According to r²SCAN, Ag$_4$Au$_{10}$ZrHf (Cmmm, orthorhombic) (remark: doubtful: it includes the strain energy of another functional's geometry) has a ΔH$_f$ of -0.23 eV/atom.
At the r²SCAN level, cobalt at the nickel position in NiFe$_3$N (Pm$\bar{3}$m, cubic) (1 in 8) shows a density of states N(E) averaged over approximately E$_F$ ± 0.4 eV of 0.703 states/eV per atom, a spin polarization P close to the Fermi level of -75.44 %, a total spin moment m$_s$ of the cell of 71.69 μB and a maximum spin magnetic moment on a single atom of 2.675 μB.
According to MS0, a neutral tellurium-on-sulfur antisite (site 1 of 4) in a sheet of Sb$_6$S$_4$Te$_5$ (30-atom cell, from the pure elements) (remark: doubtful: it includes the strain energy of another functional's geometry) has a defect formation enthalpy ΔH$_f$ of 0.13 eV.
According to vdW-DF2, the (010) face of lapieite (NiCuSbS$_3$) (11.1 Å film) has an EA of 5.30 eV.
According to HSE12, Al$_2$In$_3$PAs$_4$ (Imm2, orthorhombic) has a calculated largest E$_g$ near the Fermi energy of 1.711 eV and a calculated E$_{LUMO}$ − E$_{HOMO}$ of 1.711 eV.
At the GGA-PBEsol level, fluorine at the nitrogen position (next to 2 Nb, 1 Ti and 3 W) in W$_2$NbTiN$_4$ (Amm2, orthorhombic) (1 in 12) (remark: doubtful: the cell isn't fully relaxed) shows a ΔE$_{sub}$ of 2.29 eV.
At the r²SCAN level, Al$_8$P$_2$As$_3$Sb$_3$ (Cm, monoclinic) shows an a-axis length of 26.91 Å, a cell parameter along the b axis of 4.110 Å and a cell parameter along the c axis of 7.122 Å.
According to AM05, Sr$_6$Sb$_3$O$_2$(101) surface (I4/mmm, tetragonal) (14.6 Å film) (remark: doubtful) has a work function of 2.47 eV.